K2Ta2Se3S in P3m1; PBEsol; mean atomic volume: 21.4 Å³ per atom
rhombohedral HgMn3S2Te2 in R3m; MACE-MPA-0 (machine-learned potential); mean atomic volume: 28.4 Å³ per atom
cubic ZrSb in P213; PET-OMat-S (machine-learned potential); bulk modulus B: 101 GPa
monoclinic PbHgSeTe in P2/m; PBEsol; enthalpy of formation: -0.22 eV per atom
hexagonal Au2InBi2 in P63/mmc, pressurized to 2 GPa; r2SCAN; electronic DOS in a window of about ±0.2 eV centered on the Fermi energy: 0.334 states/eV per atom
tetragonal Pt6InAl in P4/mmm; HSE06; electronic DOS in a window of about ±0.2 eV centered on the Fermi energy: 0.529 states/eV per atom
monoclinic Fe9Al2Ga in C2/m, chemically ordered, Immm; PBEsol+DMFT; largest persistent d-electron local moment in the paramagnet: 2.223 Bohr magnetons; maximum equal-time d-shell moment: 2.545 Bohr magnetons
monoclinic Ge2TeS3 in C2, uniaxial [010] strain of +1%; HSE06; mean atomic volume: 27.9 Å³ per atom